Simulation summary

Crystal & Symmetry & Case & Functional & Remark & Defect formation energy [eV] \\
\hline
hexagonal Ga6Ti & P63/mmc & neutral point defect Ga_Ti, 28-atom simulation cell, Ga-rich chemical potentials & HSE06 & doubtful: it includes the strain energy of another functional's geometry & 1.42 \\
monoclinic Al2In2N3P & Pm & neutral point defect P_i, 32-atom supercell, elemental reference states & LDA & doubtful: it includes the strain energy of another functional's geometry & 2.18 \\
HfPt2O6 & P-31m & neutral Hf interstitial, 27-atom cell, from the pure elements & MACE-MPA-0+D3(BJ) (machine-learned potential) & - & -4.54 \\
monoclinic As2In6PSb3 & Cm & neutral point defect As_i, 24-atom supercell, elemental reference states & optB86b-vdW & doubtful: it includes the strain energy of another functional's geometry & 2.03 \\